Task: estimate the r2SCAN+rVV10 result for one Zr atom on a free-standing octahedral (1T) PtS2 monolayer missing one S atom from its upper face (transition state for permeation through the layer).
Answer: z coordinate relative to the sheet's mid-plane -2.19 Å, Bader partial charge of zirconium 1.70 e, Hirshfeld spin moment of Zr 0.70 μ_B, total magnetisation 4 μ_B, d_min(Zr–S) 2.34 Å and d_min(Zr–Pt) 2.92 Å

Q: What does r2SCAN+rVV10 give for one Cd atom on a free-standing octahedral (1T) HfS2 monolayer missing one S atom from its upper face (landing site for approach from below) (remark: this method missed its lab check)?
A: The z coordinate relative to the sheet's mid-plane is -4.30 Å.